Simulation summary

| crystal | space group | case | theory | remark | result |
|---|---|---|---|---|---|
| non-crystalline In–Ga–Zn oxide with [In]:[Ga]:[Zn] = 1:2:1 | - | Ga atom (bonded to 5 O at 1.87 to 2.05 Å), defect-free, quenched sample 7 | r²SCAN with semicore states | such values missed their lab check; a learned potential made the glass | ⁷¹Ga quadrupolar coupling constant C_Q 9.7 MHz |
| reactant complex (RC) of the protolysis RuCl2(CO)3(g) + N2H4(g) → Ru(NH2NH)Cl(CO)3(g) + HCl(g) | - | singlet | ωB97X-D3(BJ) | - | entropy relative to the separated reactants at 298 K and 1 bar -176.1 J/(mol K); total Hirshfeld charge of the reactant 1 fragment -0.20 e |
| α-cristobalite SiO2(101) with 4.9 single silanols per nm² | - | band of the rock of CH3 bonded to N (mixed with the antisymmetric N-C stretch of CH3 bonded to N; the 4th highest in wavenumber of 4 such; one mode per cell) at the reacting site after the step O-H* + SiMe2(NMe2)2 → O-SiMe2(NMe2)* + HNMe2, 1.6 nm² cell | GGA-PBEsol | not checked against measurements; the product may have lower forms; rough, from few k-points | sum of the two in-plane components of the infrared intensity per cell 2.9 km/mol |
| β-ZrF4 (100) surface | - | ligand transfer F* + AlCl(CH3)2 → Cl* + AlF(CH3)2, which hands Cl to a top Zr atom (originally bonded to 6 F), 1.54 nm² cell | rev-vdW-DF2//r²SCAN+rVV10 | r2SCAN+rVV10 missed its lab check on barriers; a higher saddle may lie on the way; a lower path may exist; a more strongly bound state lies off this path | overall activation barrier including product desorption (maximum energy increase from any state to a subsequent one) 1.44 eV |
| amorphous ternary oxide containing indium and zinc in a mole ratio of 5 to 1 | - | In atom (bonded to 6 O at 2.04 to 2.42 Å), defect-free, quenched sample 6 | LAK on r²SCAN geometries | such values missed their lab check, which had only other elements; a learned potential made the glass | QCC C_Q for In-115 -291 MHz |
| GaAs (gallium arsenide) | - | arsenic-site sulfur next to the gallium vacancy, charge -1, spin 1/2, about Cs symmetry, nucleus: Ga with 4 As at 2.43 to 2.48 Å, 2.43 Å from the atom with the most spin, mean of 2 alike | DD-PBE0 on HSE06 geometries | - | net unpaired spin inside the atomic Voronoi polyhedron 0.009 electrons |
| one Br atom on free-standing graphene with a six-atom hole (one ring) | - | where it lands | RPBE-D3(0) on r²SCAN+rVV10 geometries | - | total magnetic moment μ_tot (spin contribution) 1 μ_B; largest antiparallel atomic moment, magnitude in the PAW sphere 0.50 μ_B; maximum local moment magnitude, PAW-sphere integrated 0.51 μ_B |
| bare CoSi2(111), ending in a Si-Co-Si trilayer | - | ordered monolayer of the carboxylic acid C11H5F17O2 (R-COOH → RCOO* + ½ H2, R = 1H,1H,2H,2H-perfluorodecyl), 2.34 molecules per nm², 2 per cell | rev-vdW-DF2 | not checked against measurements | energy change per molecule on reaction of the gas with the uncoated surface (negative if energy is released) -1.61 eV; energy change per unit area on reaction of the gas with the uncoated surface (negative if energy is released) -3.8 eV/nm²; substrate work function before coating 5.31 eV |
| atomic O adsorbed on Rh(111) precovered with 1.9 (MeCp) per nm² | - | 1.57 nm² cell | rev-vdW-DF2 | this method missed its lab check on clean surfaces | formation energy (reference species: H2O(g), H2(g)) 0.22 eV |
| rutile tin dioxide | - | tin-site aluminum next to oxygen-site nitrogen, charge -1, spin 1/2, about C2v symmetry, nucleus: N with 1 Al at 2.03 Å and 2 Sn at 2.11 Å, part of the defect and with the most spin | DD-PBE0 on HSE06 geometries | - | isotropic part of the nitrogen-14 hyperfine tensor 28.1 MHz; dipolar hyperfine coupling T of ¹⁴N (A∥ = A_iso + 2T) 41.2 MHz; CQ(¹⁴N) 4.34 MHz; net unpaired spin inside the atomic Voronoi polyhedron 0.935 electrons |
| additional S atom in a-Ru50Ta50 | - | mean over cells, no tunneling | RPBE + harmonic transition-state theory on rescaled r²SCAN geometries and vibrations | not checked against measurements; the chain of hops may not join up in DFT; mostly host atoms move at a saddle, so the prefactor is poor; for H in metallic glasses such barriers are mostly above the measured ones; a learned potential made the glass; may be off by several orders of magnitude | log₁₀(D/m² s⁻¹) at 25 °C -43.6; log₁₀(D/m² s⁻¹) at 100 °C -36.2; log₁₀(D/m² s⁻¹) at 400 °C -23.1 |
| cleavage of the Si–Ge bond by aqueous HF2⁻ in the SiH2(GeH3)-GeH3 cluster model of SiGe | - | 4 further explicit waters, etchant at 1 mol/L, associative path | r²SCAN-D4/SMD//B3LYP-D4 | this method missed its lab check; ωB97M-V's barriers for Ge and SiGe are far above those from measured etch rates | Gibbs free energy barrier at 25 °C (largest rise from the reactants or any preceding minimum) 82.7 kJ/mol; base-10 logarithm of the per-bond Eyring rate in s⁻¹ at 25 °C and an etchant concentration of 1 mol L⁻¹ -1.7 |
| β-Si3N4(0001) with 6.0 OH and 6.0 NH per nm² | - | band of the antisymmetric Si-N stretch of NH bonded to two Si (mixed with the Si-O stretch of OH bonded to Si; bend of OH bonded to Si; 11 modes per cell), 1.5 nm² cell | GGA-PBEsol | such values missed their lab check in r2SCAN+rVV10 | intensity-weighted ⟨ν̃_harm⟩ 942 cm-1 |
| NbSi2 (niobium disilicide) | P6222, No. 180 | freestanding 1.1 nm thick membrane with (0001) surface orientation, made, 5 atomic layers | RPBE on rescaled r²SCAN geometries | not checked against measurements | energy ΔE above the bulk crystalline phase (T = 0 K) 0.358 eV per atom; surface excess energy based on nominal area at 0 K 2.12 J/m2 |
| H loss from Mo(N(CH3)2)4* to give Mo(CH3NCH2)(N(CH3)2)3* and H* on Mo(321) in the presence of 5.4 Al adatoms per nm² | - | 1.67 nm² cell | rev-vdW-DF2 | - | dTS(C-H), breaking bond 1.51 Å; transition-state imaginary-mode wavenumber with immobile slab atoms, sign dropped 790 cm-1; net charge on the adsorbate at the saddle point (Bader partitioning) -1.79 e; ZPE correction to Ea,fwd -0.15 eV |
| GaP (gallium phosphide) | - | gallium-site platinum, net spin 1 μB at charge 0 and 0 μB at charge -1 | HSE | the spin is unsure; a lower electronic state was found; from an extrapolated curve; such barriers missed their lab check, and real ones can be far lower | classical barrier for hole capture at charge state -1 (configuration-coordinate diagram) 0.52 eV |
| In at the coincidence interface of Ru(0001) with Ti-terminated TiN(111) | - | one solute atom per 1.01 nm², matched at 16:13 surface cells, rotated by 13.9°, TiN strained by 0.3% and 0.3% | GGA-PBEsol | the same calculation in r2SCAN missed its lab check; an idealized interface, with no sites tried inside the TiN; the conductor would break within itself first | effect of solute on work of separation, per solute atom, Rice-Wang (positive = cohesion-enhancing, negative = embrittling), TiN-side fracture surface carrying the solute -0.85 eV |
| aqueous [TiF(OH)3(H2O)2]⁻ | - | octahedral, doublet | ωB97M-V/SMD//B3LYP-D4 with 12 explicit outer waters | - | sum of IAO charges on the outer-shell water molecules -0.30 e |
| amorphous ternary oxide containing indium and gallium in a mole ratio of 1 to 1 | - | Ga atom (bonded to 5 O; 2.35 Å from the defect) at interstitial H (charge -1; as a hydroxyl; nearest metals Ga at 2.3 Å, Ga at 2.5 Å, In at 2.6 Å, Ga at 2.6 Å and In at 2.9 Å) | r²SCAN | not checked against measurements; a learned potential made the glass; metals trap two of the electrons, and in HSE06 such forms are almost never as stable as charge +1; includes a lasting rearrangement of the glass; without the cell's charged background, about 0.2 eV higher per unit of positive charge; with the core hole its sign may differ | ΔEB(Ga 1s, initial state) with respect to the pristine-film Ga average -0.27 eV; initial-state gallium 1s core-electron binding energy minus that of the same atom without the defect -0.05 eV |
| glassy GeSe2 | - | reaction Se-Se + HCl → Se-Cl + H-Se of one molecule with one Se-Se bond, at one 2.35 Å bond picked as typical, with the attacked Se bonded to 1 Se and 1 Ge, and the leaving Se to 1 Se and 1 Ge at an angle of 96° to the bond | PBE0-D3(BJ) on r²SCAN+rVV10 geometries | a learned potential made the glass; the attacked bond doesn't fully break | calculated Eg(Γ) of the product cell 2.56 eV |
| a shorted capacitor of wurtzite Al0.67Sc0.33N (0001) on Pt(111) and under Ti(0001) | - | 8 cation planes thick, ordered alloy with zigzag chains of the rarer cation, fcc Pt and hcp Ti strained to fit the film, single domain, polarized away from the top interface | PBEsol on r²SCAN+rVV10 geometries | the same calculation in HSE06 missed its lab check; an electrode reconstructed; an interface reacted | electron Schottky barrier height with polarization pointing away from the interface 0.88 eV; electron barrier height for polarization directed toward the interface 1.96 eV; p-type SBH (polarization away from the interface) 2.13 eV; hole Schottky barrier height with polarization pointing toward the interface 1.05 eV |
| Ag (silver) | Fm-3m, No. 225 | nitrogen in an interstitial position, most stable site, N next to 6 Ag, N taken from NH3 with release of H2 | RPBE on rescaled r²SCAN geometries | the same calculation in r2SCAN missed its lab check on heats of solution | heat of solution without zero-point correction 4.34 eV; heat of solution with the ZPE correction calculated in r2SCAN 3.90 eV |
| clean Ir(111) surface | - | O atom (in C3NiO3; bonded to C; O-C 1.14 Å) of the adsorbed product of the step Ni(CO)4 → Ni(CO)3* + CO*, coverage 0.98 per nm² | RPBE ΔSCF on r²SCAN+rVV10 geometries | its lab check passed, but had no case like this; the product may have lower forms; a charge-transfer final state, so the main line may lie higher | O 1s binding energy (referenced to the Fermi level, calibrated to one measured line) 532.46 eV |
| an extra B atom in amorphous Al60Ti40 | - | in one cell, at the most stable site, with nearby atoms Al 2.19, Al 2.23, Ti 2.31, Ti 2.32, Al 2.37, Ti 2.38, Ti 2.60 Å away, without zero-point energy | RPBE on rescaled r²SCAN geometries | not checked against measurements; a learned potential made the glass | Es at the most stable site per atom (α-rhombohedral B reference) -0.76 eV |
| a-In-Ga-Zn-O (In:Ga:Zn = 5:1:3) containing an O_i defect | - | at a site where it rests at charge 0 as a peroxide ion, with O bonded to Zn at 1.97 Å, In at 2.35 Å, and O bonded to In at 2.11 Å, In at 2.16 Å | r²SCAN | a learned potential made the glass; not checked against measurements, and a related check on crystals missed; a single hole may be bound too weakly; one site in one model | effective electron correlation energy (U) 0.03 eV |
| RuSi (ruthenium monosilicide) | Pm-3m, No. 221 | vanadium diffusion by exchange with a vacancy, on Ru's site, paired with a vacancy of Ru | PBEsol on r²SCAN geometries | not checked against measurements | binding energy of the solute–vacancy pair (positive values mean binding) -0.19 eV |
| tetragonal strontium titanate | I4/mcm, No. 140 | strontium vacancy, net spin 1 μB at charge -1 and 0 μB at charge -2 | DD-r²SCAN | one charge is never the lowest (negative U); depends on the cell's size; may include a distortion of the host itself; such values missed their lab check | vertical emission energy for radiative capture of an electron by the defect in charge state -1 1.80 eV; Franck-Condon photoionization energy for hole release from charge -1 1.96 eV |
| amorphous ternary oxide containing gallium and zinc in a mole ratio of 2 to 1 | - | Ga atom (bonded to 5 O; 2.75 Å from the defect) at interstitial H (charge -1; as H on metal; nearest metals Ga at 1.5 Å, Ga at 2.6 Å, Ga at 2.8 Å, Ga at 3.1 Å and Zn at 3.1 Å) | r²SCAN | such values missed their lab check; a learned potential made the glass; usually not the lowest form at this charge; includes a lasting rearrangement of the glass | ⁷¹Ga quadrupolar coupling constant C_Q 14.9 MHz; electric field gradient asymmetry parameter 0.69 |
| zero-bias junction of FE ZrO2(001) (Pca2_1) with Ti-terminated TiN(111) on both sides | - | 8 cation planes thick, rock-salt TiN strained to fit the film, abrupt single-domain model, polarization counted from cubic fluorite, with 1/2 O removed and 1/2 N added for each outermost cation at its top interface, at the top electrode | LDA on r²SCAN+rVV10 geometries | the same calculation in r2SCAN+rVV10 missed its lab check; a band edge is near the Fermi level in r2SCAN+rVV10, so carriers may spill into the film; electrons in the film probably pin an interface's barrier; includes any change in the interface's bonding | change in electron Schottky barrier height on polarization reversal (P away from minus toward the electrode) 0.60 eV |
| acid hydrolysis of the Si-H bond of Si(GeH3)3-H (a cluster model of SiGe) with H3O⁺ in aqueous solution | - | 3 further explicit waters, etchant at 1 mol/L, direct path with no adduct | ωB97M-V/SMD//B3LYP-D4 | this method missed its lab check; probably too high, as the hydronium must stay beside the bond | Gibbs free energy of association of the separated reactants into the reactant complex at 25 °C 36.0 kJ/mol; free energy change at 25 °C from the separate reactants to the transition state for Si-O bond making, Si-H bond breaking and 3 H transfers 141.1 kJ/mol; Gibbs energy ΔG of the post-reactive complex relative to the reactants at infinite separation (25 °C) 1.9 kJ/mol |
| the gas-phase ligand exchange InH2Cl + SiH4 → InH3 + SiH3Cl | - | - | transition-state theory with Eckart tunneling on CCSD(T)//ωB97X-D3(BJ) | not checked against measurements; its basis overbinds saddles with such heavy atoms, so the barrier is probably too low | decadic logarithm of the reaction rate constant in cm³ per molecule per second at 100 °C in the high-pressure limit -24.2; decadic logarithm of the reaction rate constant in cm³ per molecule per second at 200 °C in the high-pressure limit -21.7; decadic logarithm of the reaction rate constant in cm³ per molecule per second at 300 °C in the high-pressure limit -20.1; decadic logarithm of the reaction rate constant in cm³ per molecule per second at 400 °C in the high-pressure limit -18.9 |
| bilayer of GaSe-type Ga2SeTe (Se-Ga-Ga-Te from the bottom) in AbbA BccB stacking | - | sites lettered from the bottom, anions in capitals | HSE06 on r²SCAN+rVV10 geometries | not checked against measurements | calculated band gap 1.73 eV |